Q: What does RPBE//rev-vdW-DF2 give for dissociation of adsorbed CHCHCHCHCHCH into 2 adsorbed CHCHCH on Ir(100)?
A: The activation barrier from the adsorbed reactant is 1.31 eV.

Task: estimate the r²SCAN+rVV10//rev-vdW-DF2 result for *N2O → *N2 + *O on PF3*-precovered Rh(111), 3.0 PF3* nm⁻² (in-plane cell area 1.01 nm²) (remark: the same calculation in rev-vdW-DF2 missed its lab check on clean surfaces' barriers; the slab's lower magnetic state isn't used).
Answer: activation barrier from the adsorbed reactant 0.00 eV, reverse activation barrier from the separately adsorbed products 2.82 eV, energy of the transition state relative to the gas-phase reactant -0.63 eV and energy of the transition state less that on the clean surface, both relative to the gas -0.08 eV